First-principles data

crystal  space group  case  method  result
Mg<sub>2</sub>Zr<sub>3</sub>N<sub>5</sub>  C2/m  (201) slab  r²SCAN  surface energy 1.4 J/m2
Cs<sub>2</sub>GaBTe<sub>5</sub>  P-1  -  r2SCAN+rVV10  density 4.80 g/cm³; energy above competing phases 72 meV/atom; cohesive energy 3.19 eV/atom